[r²SCAN+rVV10] orthorhombic PtF4 (110) with an orthorhombic GeS (100) overlayer: work of separation = 0.93 J/m², shortest distance across = 1.91 Å, interface dipole = -4.15 eV